Simulation summary

NiSb2 (Pnnm) by r²SCAN => width of the hyperbolic range of photon energy 0.00 eV, chroma C* 1, lightness L* 84, redness a* 0.00, yellowness b* 0.0, least plasma energy over polarisations 4.40 eV
trigonal CaPb₅ (P-3m1, No. 164), (01-11) face by r²SCAN => surface energy 0.43 J/m²
tetragonal lead(II) tellurite, temperature: 300 by Boltzmann equation in PBEsol => mean lattice thermal conductivity at 300 K by the Boltzmann equation in PBEsol 0.83 W/(m K), lattice thermal conductivity in its worst direction at 300 K by the Boltzmann equation in PBEsol 0.81 W/(m K), ratio of the best direction's lattice thermal conductivity to the worst's at 300 K by the Boltzmann equation in PBEsol 1.08, mean width of the phonons, as a share of their frequency, at 300 K by the Boltzmann equation in PBEsol 6.18 %, share of the lattice thermal conductivity that is tunnelling between modes at 300 K by the Boltzmann equation in PBEsol 34.41 %
orthorhombic O₅Rb₃Re (P2₁2₁2₁, No. 19) by r²SCAN0 => theoretical least direct gap 5.55 eV, density 4.38 g/cm³